When Zn6SSe5 [P3m1] is calculated with Stillinger-Weber (force field), the lowest optical phonon at the zone centre (negative if imaginary) is 39.13 cm⁻¹.